DFT results

PET-MAD-S 1.6 (machine-learned potential) run on trigonal ordered Cd0.625Zn0.375S0.375Se0.625 (P3m1) finished: E_form = -0.78 eV per atom
HSE06 run on orthorhombic Zr6NbRh5 (Immm), (001) surface plane, t_film = 6.9 Å finished: E_vac − EF = 4.02 eV